DFT results

When a Ga atom (bonded to 5 O; 3.87 Å from the defect) at an O vacancy holding one H (charge +1; as H on metal; the missing O was bonded to 2 In and 1 Ga; nearest metals In at 2.0 Å, In at 2.2 Å, Ga at 2.9 Å, Ga at 3.1 Å and Zn at 3.2 Å) in InGaZnO4 (amorphous, low density, 5.53 g/cm³) is calculated with DFT (r2SCAN) (remark: such values missed their lab check; a learned potential made the glass), the C_Q(⁷¹Ga) is 23.0 MHz and the asymmetry parameter of the nuclear quadrupole interaction is 0.72.